Simulation summary

initially clean Cu(100) after adsorption of 3.9 I atoms per nm², reaction 1/2 I2(g) → I(surface), surface unit cell of 1.01 nm² | rev-vdW-DF2//r2SCAN+rVV10 (remark: r2SCAN+rVV10 missed its lab check) | mean ΔE_rxn from zero up to this coverage: -1.95 eV | average ΔE of reaction over the coverage range from 1.0 per nm² to the present coverage: -1.97 eV
reaction CuCl* → Cu* + Cl* on Al-terminated θ-CuAl2(001) precovered with 21.9 Cu per nm², 1.46 nm² surface supercell | harmonic transition-state theory on rev-vdW-DF2 (remark: this method missed its lab check on clean surfaces' barriers; the surface itself rearranges; the layer rearranges into a lower form than its reference; the layer has a lower arrangement that the search missed; the layer is metastable; no saddle was found on the path; may be too fast, as any rise to the separated fragments isn't counted; a reactant or product has no intact minimum) | log₁₀(k_−1/s⁻¹), reverse step, per site with θ = 1 for each reacting adsorbate, T = 300 °C: 13.1
gaseous GaMe2Br, name: bromodimethylgallium | B2GP-PLYP-D3(BJ)//ωB97X-D3(BJ) (remark: not checked against measurements) | IP_ad: 9.25 eV | AEA: 0.48 eV | vertical photodetachment energy of the anion: 1.51 eV
monoclinic HfO2 [P21/c], Cr on Hf's site, charge +1, spin 1/2, about C1 symmetry, nucleus: O with 1 Cr at 1.64 Å and 2 Hf at 2.40 to 2.52 Å, 1.64 Å from the atom with the most spin | HSE06 | oxygen-17 hyperfine interaction tensor eigenvalue closest to zero: -2.48 MHz | intermediate-magnitude principal value of the ¹⁷O hyperfine tensor: 16.7 MHz | largest-magnitude principal value of the ¹⁷O hyperfine tensor: 30.3 MHz | core spin-polarisation contribution to A_iso(¹⁷O): -25.5 MHz